First-principles data

formula, symmetry, method, result
rhombohedral ordered SrSe0.5S0.5, R-3m, r²SCAN+rVV10, density 4.13 g/cm3; energy relative to competing phases 6 meV per atom; E_coh 4.85 eV per atom
Ba4Bi2O, I4mm, r²SCAN+rVV10, density 6.28 g/cm3; energy relative to competing phases -60 meV per atom; E_coh 4.12 eV per atom
cubic AgNSm3, Pm-3m, r2SCAN meta-GGA, density 8.07 g/cm3; DOS at E_F 1.19 per eV per atom
tetragonal Bi2OSc4, I4/mmm, r²SCAN+rVV10, density 6.99 g/cm3; E_coh 4.93 eV per atom; DOS at E_F 0.51 per eV per atom